Simulation summary

hexagonal MoWTe4 (P-6m2), pressure: 3 GPa
functional: rev-vdW-DF2
remark: doubtful
directionally averaged hole effective mass (harmonic mean): 1.372 m_0